First-principles data

When HfTi₂GeO₈ [I4̄2m] is calculated with DFT-r2SCAN, the volume is 10 Å³/atom.

We ran r2SCAN+D4 on GeIr₃Te₂ [P3̄m1] and found that its formation energy is 0.2 eV/atom.